DFT results

formula & space group & case & method & remark & surface energy [J m-2] & observed \\
\hline
ordered Hf$_{0.5}$Zr$_{0.5}$N & P4/mmm & (1 1 0) facet, 6.9 Å thick film & DFT (PBEsol) & doubtful: it includes the strain energy of another functional's geometry & 1.66 & - \\
LuNi$_{2}$B$_{2}$C (lutetium nickel borocarbide) & I4/mmm & (1 0 0) facet, 6.8 Å thick film & DFT (PBEsol) & doubtful: it includes the strain energy of another functional's geometry & 2.79 & - \\
ordered Ga$_{0.75}$Al$_{0.25}$P$_{0.5}$As$_{0.5}$ & R3m & (11$\bar{2}$0) facet, 3.9 Å thick film & DFT (r2SCAN) & doubtful: it includes the strain energy of another functional's geometry & 0.65 & - \\
ZrS (zirconium monosulfide) & P6$_{3}$/mmc & (10$\bar{1}$0) facet, 11.6 Å thick film & PET-OMat-S (machine-learned potential) & - & 1.00 & - \\
Ru$_{2}$CuAl intermetallic & Pmn2$_{1}$ & (1 0 0) facet, 6.5 Å thick film & DFT (PBE) & doubtful: it includes the strain energy of another functional's geometry & 1.57 & - \\
Co (cobalt) & Fm$\bar{3}$m & (1 1 0) facet, 8.7 Å thick film & DFT (PBE) & - & 2.44 & Co (Fm-3m): mean surface energy 1.95 J/m² (solid at melting point) \\
MoP (molybdenum phosphide) & P6$_{3}$/mmc & (10$\bar{1}$0) facet, 8.3 Å thick film & DFT (PBEsol) & doubtful: it includes the strain energy of another functional's geometry & 1.87 & - \\
omega-Zr & P6/mmm & (0001) surface, 11.4 Å film & DFT (PBE) & doubtful: it includes the strain energy of another functional's geometry & 2.05 & Zr (α (hcp), P63/mmc): mean surface energy 1.9 J/m² \\
MgSc$_{2}$Ga$_{2}$ intermetallic & P4/mbm & (1 0 0) facet, 3.6 Å thick film & DFT (PBEsol) & - & 1.52 & - \\
cuprite (cuprous oxide) & - & (1 1 1) facet, 5.0 Å thick film & DFT (PBE) & - & 0.74 & - \\
tantalum tungsten silicide (TaWSi$_{4}$) & C2/m & (1 0 0) facet, 12.0 Å thick film & MACE-MPA-0 (machine-learned potential) & - & 1.97 & - \\
Sc3Al2N5 & C2/m & (100) surface, 13.2 Å film & SevenNet-0 (machine-learned potential) & - & 2.34 & - \\
orthorhombic NiGe & Pnma & (001) surface, 5.7 Å film & DFT (PBE) & doubtful: it includes the strain energy of another functional's geometry & 1.37 & - \\
FeB (iron monoboride) & Cmcm & (0 0 1) facet, 10.3 Å thick film & DFT (PBEsol) & doubtful: it includes the strain energy of another functional's geometry & 3.43 & - \\
BaCu2As2 & I4/mmm & (100) surface, 4.2 Å film & DFT (PBEsol) & - & 0.82 & - \\
HgCd$_{2}$SeTe$_{2}$ & P3m1 & (11$\bar{2}$0) facet, 4.5 Å thick film & PET-OMat-S+D3(BJ) (machine-learned potential) & - & 0.29 & - \\